- MgPb3S2SeTe (No. 107), +1.6% strain along [110], no Poisson relaxation: r2SCAN0 calculated smallest direct gap 2.149 eV, median energy of the optical transitions 4.555 eV
- MgScSi6 (No. 123): PET-OMat-S (machine-learned potential) bulk modulus 77 GPa